Relaxed structures from a DFT study of the gas-phase ligand exchange B(CH3)3 + SiH3N(CH3)2 → B(CH3)2(N(CH3)2) + SiH3CH3

They can include metastable forms and fragments. Learned potentials proposed many of the starting structures.

The reactants' complex (1 B, 5 C, 18 H, 1 N and 1 Si atoms, singlet), relaxed in ωB97X-D3(BJ):
26
pbc="F F F"
C -1.173 1.502 -0.82
H -1.758 2.31 -0.348
H -0.551 1.991 -1.59
H -1.908 0.866 -1.344
B -0.327 0.763 0.353
C -1.292 0.241 1.557
H -1.659 1.137 2.087
H -2.201 -0.298 1.234
H -0.796 -0.381 2.323
C 0.88 1.701 0.904
H 1.656 1.94 0.154
H 0.442 2.67 1.199
H 1.394 1.313 1.801
C 0.963 -0.358 -1.687
H 1.554 -1.21 -2.058
H 0.148 -0.151 -2.393
H 1.603 0.532 -1.623
N 0.407 -0.654 -0.346
C 1.495 -1.165 0.522
H 1.846 -2.151 0.171
H 2.337 -0.462 0.503
H 1.13 -1.251 1.552
Si -0.835 -1.945 -0.49
H -1.063 -2.552 0.834
H -0.227 -2.967 -1.385
H -2.065 -1.421 -1.11
